[r2SCAN+rVV10//PBE0-D3(BJ)] gas-phase reaction Al(CH3CH(CH2)CH3)2(hfac) → AlH(CH3CH(CH2)CH3)(hfac) + CH3C(CH2)CH3, hfac: hexafluoroacetylacetonate (remark: the same calculation in ωB97M-V missed its lab check on main-group barriers): enthalpy barrier at 298 K for one step = 167.3 kJ/mol
[transition-state theory on RPBE with r2SCAN+rVV10's prefactor] single Cu adatom at an Ta-substituted B-type step of Cu(111), with every second edge atom replaced by Ta (remark: the same calculation in r2SCAN+rVV10 missed its lab check on barriers; the adatom is metastable, as it's lower once it enters or rearranges the surface; the added element's arrangement is assumed; only a scale, as the barrier is under 3 kT): single-path rate of adatom descent at the step via the hopping mechanism at 250 °C = 2e+11 s⁻¹, single-path rate of adatom descent at the step via the hopping mechanism at 400 °C = 3.5e+11 s⁻¹
[r2SCAN+rVV10] bare Al(111), reaction MoOCl4 → MoOCl3* + Cl* (dissociative adsorption), 1.10 nm² cell (remark: a structure isn't fully relaxed): Bader charge on the reacting Al atom in the transition state = -0.20 e, Bader charge on the reacting Mo atom in the transition state = 1.71 e, Bader charge on the reacting Cl atom in the transition state = -0.80 e
[r2SCAN+rVV10] wurtzite GaN with Lu on 41.7% of the cation sites, stress-free, one quasi-random Ga28Lu20N48 cell, single domain (remark: not checked against measurements): stiffness tensor element c11 = 244 GPa, stiffness tensor element c12 = 131 GPa, stiffness tensor element c13 = 124 GPa, stiffness tensor element c33 = 197 GPa, stiffness tensor element c44 = 67 GPa